r²SCAN predicts that azurite Cu<sub>3</sub>(CO<sub>3</sub>)<sub>2</sub>(OH)<sub>2</sub> has an electron mass parallel to the b-axis of 5.0 m₀ and an a-axis electron effective mass of 10 m₀.
r2SCAN+rVV10 gives KSrSmBr<sub>6</sub> (P-31c) an electron eff. mass (ab plane) of 2.9 m₀ and an effective electron mass in the c direction of 14 m₀.
r²SCAN gives Y<sub>2</sub>VO<sub>4</sub>(PO<sub>4</sub>) (I-4m2) an electron eff. mass (ab plane) of 2.0 m₀ and an effective electron mass in the c direction of 2.2 m₀.
r2SCAN+rVV10 gives Tl<sub>2</sub>PrPmSe<sub>4</sub> (P2/m) an a-axis electron effective mass of 0.53 m₀, an electron mass parallel to the b-axis of 0.61 m₀ and an effective electron mass along c* of 4.0 m₀.
r²SCAN gives KBi(SO<sub>4</sub>)Cl<sub>2</sub> (P2<sub>1</sub>2<sub>1</sub>2<sub>1</sub>) an effective electron mass in the c direction of 1.9 m₀, an a-axis electron effective mass of 2.7 m₀ and an electron mass parallel to the b-axis of 5.0 m₀.
r2SCAN+U predicts that Ca<sub>2</sub>CrVO<sub>6</sub> (P2<sub>1</sub>/c) has an electron mass parallel to the b-axis of 0.72 m₀ and an a-axis electron effective mass of 0.89 m₀.
r²SCAN gives Ca<sub>11</sub>Mn<sub>2</sub>N<sub>10</sub> (Cm) an electron mass parallel to the b-axis of 3.3 m₀ and an a-axis electron effective mass of 3.3 m₀.
r²SCAN gives K<sub>2</sub>CmF<sub>7</sub> (C2/c) an electron effective mass along a direction 3° from [001] of 7.1 m₀ and an electron mass parallel to the b-axis of 12 m₀.
r2SCAN+rVV10 predicts that C<sub>17</sub>H<sub>40</sub>N<sub>8</sub>O<sub>10</sub> (C2) has an electron mass parallel to the b-axis of 5.0 m₀, an electron effective mass along an axis tilted 11 degrees from [10−1] of 7.7 m₀ and an electron m* at 21° relative to the a–b plane normal of 13 m₀.
r2SCAN+U predicts that NaMnCrCl<sub>6</sub> (P-31c) has an electron eff. mass (ab plane) of 16 m₀ and an effective electron mass in the c direction of 22 m₀.
r2SCAN+rVV10 gives RbGeIBr<sub>2</sub> (P2<sub>1</sub>/m) an electron effective mass m<sub>e</sub>* at 3° from a of 0.18 m₀, an electron mass parallel to the b-axis of 1.3 m₀ and an electron m* at 3° relative to the a–b plane normal of 4.3 m₀.
r2SCAN+rVV10 predicts that RbInBr<sub>2</sub> (Pmmn) has an electron mass parallel to the b-axis of 0.33 m₀, an a-axis electron effective mass of 0.70 m₀ and an effective electron mass in the c direction of 4.2 m₀.
r²SCAN gives TlBS3 (P21/c) a m<sub>n</sub>* at 6° to the bc-plane normal of 1.1 m₀ and an electron mass transverse to that direction of 0.49 m₀.
r2SCAN+U gives Cs2NaCrF6 (R-3m) an electron eff. mass (ab plane) of 9.7 m₀.
r²SCAN predicts that Ti<sub>2</sub>Pt<sub>2</sub>InBi (I-42d) has an electron eff. mass (ab plane) of 1.1 m₀ and an effective electron mass in the c direction of 2.0 m₀.
r2SCAN+rVV10 gives C<sub>2</sub>H<sub>3</sub>CuN<sub>4</sub>S (P2<sub>1</sub>/c) an electron mass parallel to the b-axis of 2.9 m₀, an electron effective mass m<sub>e</sub>* at 12° from a of 3.1 m₀ and an electron m* at 12° relative to the a–b plane normal of 23 m₀.